DD-PBE0 on HSE06 geometries gives O_N–B_Si in beta-Si3N4 (charge -1, spin 1/2, on the N site with 3 Si at a mean 1.74 Å, about C1 symmetry, nucleus: Si with 4 N at 1.71 to 1.80 Å and 1 B at 2.27 Å, 2.27 Å from the atom with the most spin) (remark: this charge is never the stable one; the isotropic part lacks core polarization) an isotropic ²⁹Si hyperfine coupling a of -0.39 MHz and an axial ²⁹Si hyperfine coupling b (A∥ = a + 2b) of -11.8 MHz.